Computed values

According to r²SCAN, rhombohedral Al2PbZrO6 (R3) has a volume of 11 Å³/atom.
At the PET-MAD-S 1.6 (machine-learned potential) level, orthorhombic Al3Sb2As (Cmcm) (under uniaxial strain of +1.2% in the [001] direction) shows a volume of 22 Å³/atom.
According to MEAM (force field), Mn5Fe2Ni7 (P4/mmm) has a volume of 12 Å³/atom.
At the r²SCAN level, orthorhombic Li2SOH2 (Pmn21) shows a volume of 11 Å³/atom.